DFT results

compound, space group, method, bulk modulus B under hydrostatic conditions [GPa]
α-PbO2-type GeO2, "Pbcn, no. 60", "r²SCAN, under hydrostatic pressure", 262